Compound & System & Theory & Remark & S–C separation at the saddle point for the bond that breaks [Å] & TS imaginary frequency (lower bound) [cm-1] & ZPE correction to the barrier [eV] \\
\hline
W (110), bare & reaction C2H5S* → C2H5* + S* at a full inhibitor layer of ethanethiol (bound by EtSH → C2H5S* + ½ H2; 6.1 per nm²), 1.48 nm² cell & r²SCAN+rVV10 & other bonds change too & 2.20 & 325 & -0.06 \\